Simulation summary

Compound  Space group  Case  Theory  Remark  Initial-state S 2p binding-energy shift from the perfect crystal (one atom 2.4 Å from the defect's centre) [eV]  Initial-state Mo 3d binding-energy shift from the perfect crystal (mean over 2 atoms 2.4 Å from the defect's centre) [eV]  Initial-state S 2p binding-energy shift from the perfect crystal (mean over 2 atoms 2.7 Å from the defect's centre) [eV]  Initial-state S 2p binding-energy shift from the perfect crystal (mean over 2 atoms 3.2 Å from the defect's centre) [eV]  Initial-state Mo 3d binding-energy shift from the perfect crystal (mean over 2 atoms 3.4 Å from the defect's centre) [eV]  Initial-state S 2p binding-energy shift from the perfect crystal (mean over 2 atoms 3.4 Å from the defect's centre) [eV]
2H-MoS2  P63/mmc  Nb on Mo's site next to O on S's site, 2H polytype, at the measured lattice, charge -1  DFT (r2SCAN)  such values missed their lab check, which had only other elements  -0.75  -0.26  -0.74  -0.69  -0.48  -0.43